Computed values

Crystal, Symmetry, System, Method, Remark, Result
O at the Σ5 (310)[001] symmetric tilt grain boundary in fcc Al, -, one solute atom per 1.01 nm², r2SCAN meta-GGA, only its sign was checked against measurements, "Rice-Wang change in work of separation per solute atom, solute at its most stable site on either fracture surface (negative if embrittling) -0.32 eV; change in work of separation per unit area (solute at its most stable site on either fracture surface) -0.05 J/m²"
monoclinic hafnium oxide, "P2_1/c, No. 14", "F in an interstitial position, charge -1, C1 symmetry, atom: the defect's F, with 3 Hf and 6 O as neighbours", RPBE at r²SCAN's lattice, -, highest local vibrational mode (LVM) frequency with only this atom allowed to move 469 cm-1
the gas-phase dissociative ionization e⁻ + BMe2(SiCl3) → BMe2 + SiCl3⁺ + 2 e⁻, -, -, r²SCAN-D4//ωB97X-D3(BJ), not checked against measurements, 0 K thermochemical threshold energy 11.49 eV
Al on W's site in a stack of amorphous SiO2 between W(110) electrodes with 1.8 more O per nm², -, "in the electrode's outer plane at interface 1, at a site bonded to 2 O + 8 W, 8.8×10¹³ per cm²", DFT (PBEsol), one site in one model; not checked against measurements, formation energy at the electrode's Fermi level (against fcc Al and bcc W) -0.61 eV
MoO2I2(a) → MoOI2(a) + O(a) on the Mo(111) facet, -, -, optB88-vdW//rev-vdW-DF2, this method puts whole depositions too far uphill; a bond is so stretched that an adsorbate may be little more than its pieces, "surface reaction energy ΔE, each adsorbate in its own cell 0.20 eV"
InGaZnO4 with an amorphous structure, -, "Ga atom (bonded to 5 O; 2.75 Å from the defect) at an O vacancy holding one H (charge -1; as H on metal; the missing O was bonded to 1 In, 1 Ga and 1 Zn; nearest metals In at 1.9 Å, Ga at 2.1 Å, Zn at 2.1 Å, Ga at 2.8 Å and Ga at 3.2 Å)", r2SCAN meta-GGA, "such values missed their lab check; a learned potential made the glass; it may ionize in a larger cell; metals trap two of the electrons, and in HSE06 such forms are almost never as stable as charge +1", ⁷¹Ga QCC (C_Q) 18.9 MHz; asymmetry parameter η of the electric field gradient tensor 0.64
gas-phase dissociation GeCl4(NHMe2)⁺ (in loosely held pieces) → GeCl3(NHMe2)⁺ + Cl, -, -, ωB97M-V//ωB97X-D3(BJ), not checked against measurements, ΔE of dissociation at 0 K 1.23 eV
a-Si3N4 with an areal density of 4.3 per nm² for NH2 and 4.3 per nm² for NH, -, "reaction N-H* + Mo(C6H6)2 → N-Mo(C6H6)(C6H6·H)*, supercell area of 1.16 nm²", optB88-vdW//r²SCAN+rVV10, "r2SCAN+rVV10 missed its lab check on barriers; a lower path may exist; a structure isn't fully relaxed; an approximate top, which may be no true saddle; its edge-sharing tetrahedra may be unusually reactive; one patch of a glass that a learned potential made; the slab has a lower form", energy of the transition state with respect to the separated reactants 0.84 eV
perovskite CaTiO3 with 3 Y for Ca and 3 Al for Ti in 8 formula units, -, "one quasi-random cell, stress-free, space group P1, pseudocubic axes a ≤ b ≤ c, single domain at 0 K and fixed strain", DFT-LDA, "the same calculation in r2SCAN+rVV10 missed its lab check; the perovskite cell's tilts and polarity may come from its cation order; the cell is polar, so this may be a frozen ferroelectric's response; r2SCAN+rVV10 overestimates undoped CaTiO3's permittivity", "b-axis large-signal dielectric constant κ for a ±1 MV/cm field swing 53.7; induced polarization ΔPb at 1 MV/cm (E ∥ b, polarity with the weaker response) 4.43 μC/cm2; energy stored per unit volume in a 1 MV/cm field along the stiffer of the ±b directions 2.15 J/cm³; b-axis polarization induced by a 1 MV/cm field of the softer polarity 4.90 μC/cm2; b-axis energy storage density (ESD) at 1 MV/cm in the softer sense 2.43 J/cm³"
gas-phase dissociative electron attachment e⁻ + GeMeF3 → GeMeF2⁻ + F, -, -, ωB97M-V//ωB97X-D3(BJ), not checked against measurements, 0 K thermochemical threshold energy 2.95 eV
"BaTiO3 (perovskite, 8 f.u. cell, 2 Ca in place of Ba)", -, "1 SQS cell, unstressed, sp. gr. P4mm, apc ≤ bpc ≤ cpc", DFT (PBEsol), not checked against measurements; the perovskite cell's tilts and polarity may come from its cation order, average bond angle at anions shared by neighboring octahedra 172.1 deg
"Pca21-phase Hf0.5Zr0.5O2 with scandium on 6.25% of its cation sites, 1.56% of its O sites vacant to compensate and a further 3.12% vacant without compensation", -, "zero stress, single Hf15Zr15Sc2O61 SQS, single domain, axis 1 ∥ long axis, axis 3 ∥ P (fluorite reference)", DFT-LDA, not checked against measurements, "d33 -4.2 pm/V; d31 -0.1 pm/V; d32 -2.2 pm/V; d15 -1.4 pm/V; d24 8.5 pm/V; d33,f piezo coefficient of a clamped thin film (c-axis direction) -5.05 pm/V"
a-In–Ga–Zn–O with cation ratio In:Ga:Zn = 5:1:6, -, "Zn atom (neighbours O at 1.90, 1.90, 2.04 and 2.22 Å; nearest metal Zn at 2.88 Å; 2.04 Å from the defect) at an O vacancy (charge +2; the missing O was bonded to 1 In and 3 Zn; nearest metals Zn at 2.0 Å, In at 2.3 Å, Zn at 2.4 Å, Zn at 2.5 Å and In at 3.6 Å)", r2SCAN meta-GGA, such values missed their lab check; a learned potential made the glass, ⁶⁷Zn NQCC (C_Q) 51.8 MHz; asymmetry parameter η of the electric field gradient tensor 0.45
diamond (carbon), -, "substitutional Os impurity, lowest-energy structure taken separately for each charge", DD-r²SCAN, -, (0/−1) level relative to the valence band maximum 5.27 eV; pressure coefficient of the energy separation from the VBM up to the (0/-1) level 4 meV/GPa; ∂(E_CBM − ε(0/-1))/∂P 1 meV/GPa
(110)-cut slab of B1-MgO (Fm-3m) with 10 cationic layers and vacuum on both sides, -, "2×2 surface supercell (50 Å²), each surface carrying 2 substitutional NH on O sites", one-shot HSE06 on r²SCAN+rVV10 orbitals and geometries, not checked against measurements, "surface energy (mean of both faces, relative to the crystal and free NH3 and H2O at 0 K) 3.21 J/m²; energy relative to the bulk rock salt (Fm-3m) phase and free NH3 and H2O at 0 K 497.3 meV per cation; ΔE_rxn of the bare slab with NH3, evolving H2O, per O exchanged for NH (negative if exothermic) 1.243 eV"
clean (111) surface of bixbyite In2O3, -, "ligand transfer O* + TiF4 → O-TiF3* + F*, which hands F to a top In atom (originally bonded to 5 O), cell area 1.78 nm²", r²SCAN+rVV10, not checked against measurements; the ligand ends on another atom, "product energy with respect to the separated reactants -1.57 eV; lowest reaction energy found among the sites, separated reactants to product -2.08 eV"
zinc-blende SiGe, -, "Ge self-interstitial, chemically ordered alloy, total spin moment of 1 μ_B in the +1 charge state and 0 μ_B in the 0 charge state, with the +1 state in a metastable geometry", DD-r²SCAN, one charge is never the lowest (negative U); the same atoms are lower as another defect; such values missed their lab check, energy released on relaxing charge state +1 from the equilibrium geometry of charge state 0 to its own 0.31 eV; energy released on relaxing charge state 0 from the equilibrium geometry of charge state +1 to its own 0.41 eV
"Si replacing Mo at the coincidence heterointerface of the tetragonal polymorph of MoSi2, (110) face, and the Ta-terminated (0001) face of WC-prototype TaN", -, "single antisite per 0.71 nm², domain-matched 4:9 in surface cells, rotated 0.1°, residual strain of 2.8% and 2.5% in the TaN", DFT (PBEsol), "the same calculation in r2SCAN missed its lab check; an idealized interface, with no sites tried inside the TaN; the conductor would break within itself first", "Rice–Wang cohesion change ΔW_sep per antisite atom on the MoSi2 fracture surface (negative means embrittling, positive means strengthening) -0.51 eV"
"GaN in the flat-layer P6_3/mmc-type hexagonal structure (planarity imposed), 50% of cation sites occupied by Sc", -, "pinned to the wurtzite polymorph's (0001) surface mesh, biaxial in-plane strain of 0%, cation disorder from a single Ga24Sc24N48 SQS", DFT-LDA, not checked against measurements, a 3.358 angstrom; unit-cell parameter c 4.618 angstrom
HZO (HfZrO4), "Pc, No. 7", "substitutional C impurity at the O site, chemically ordered alloy, most stable configuration at every charge state", HSE06 hybrid DFT, the supercell may bias an open shell's anisotropy; not checked against measurements, "formation enthalpy change ΔHf of the defect (q = +3, EF = E_VBM) at -1.5% hydrostatic volumetric strain 148 meV; formation enthalpy change ΔHf of the defect (q = +3, EF = E_VBM) at +1.5% hydrostatic volumetric strain -171 meV; strain-induced shift in formation energy under -2% in-plane biaxial strain on (001), q = +3, EF = E_VBM 221 meV; strain-induced shift in formation energy under +2% in-plane biaxial strain on (001), q = +3, EF = E_VBM -332 meV; ΔEf (q = +3, EF = E_VBM) at -1% strain under uniaxial stress along [100] 36 meV; ΔEf (q = +3, EF = E_VBM) at +1% strain under uniaxial stress along [100] -42 meV"
α-cristobalite SiO2(101) with 2.4 OSiMe3 and 2.4 OH per nm², -, "Si atom (in F3Si; bonded to 3 F, and to C of the surface) of reacted SiF4 (split into CH3F3Si (with CH3 from the slab, with no bond to the surface) and F (on Si)), coverage 0.61 per nm²", PBEsol ΔSCF on r²SCAN+rVV10 geometries, not checked against measurements; one of several forms of this termination; other products may be lower, ΔBE(Si 2p3/2) vs. gas-phase SiF4 (reference Si bonded to 4 F) -3.06 eV
Cl at a Co site of the [001] Σ5 (310) symmetric tilt grain boundary in C1 (CaF2-type) CoSi2, -, "most open Co substitutional site, solute coverage 1/0.89 nm⁻²", r2SCAN meta-GGA, not checked against measurements; the solute relaxes over 1 Å off that site, segregation energy relative to a substitutional site in bulk CoSi2 (negative = favorable segregation) -0.27 eV
silicon (Si), -, "Mn-B pair (Mn_i–B_Si), lowest-energy structure taken separately for each charge", HSE06 hybrid DFT, -, "formation enthalpy change ΔHf of the defect (q = +1, EF = E_VBM) at -1.5% hydrostatic volumetric strain -61 meV; formation enthalpy change ΔHf of the defect (q = +1, EF = E_VBM) at +1.5% hydrostatic volumetric strain 58 meV; E_f(ε) − E_f(0) for charge state q = +1 with EF at the VBM, biaxial strain ε = -2% in the (001) plane, most favorable orientation -10 meV; E_f(ε) − E_f(0) for charge state q = +1 with EF at the VBM, biaxial strain ε = +2% in the (001) plane, most favorable orientation 263 meV; formation enthalpy change of the defect in charge state +1 with uniaxial loading along [110] to -1% strain, preferred orientation, Fermi energy at the valence-band edge 39 meV; formation enthalpy change of the defect in charge state +1 with uniaxial loading along [110] to +1% strain, preferred orientation, Fermi energy at the valence-band edge 51 meV"
amorphous Ga-Zn-O with Ga:Zn = 1:1, -, "O atom (bonded to 1 Ga and 2 Zn; 2.48 Å from the defect) at interstitial H (charge +1; as a hydroxyl; nearest metals Zn at 2.3 Å, Zn at 2.4 Å, Zn at 2.5 Å, Zn at 2.8 Å and Zn at 3.2 Å)", LAK on r²SCAN geometries, such values missed their lab check; a learned potential made the glass, nuclear quadrupole coupling constant C_Q of ¹⁷O 3.92 MHz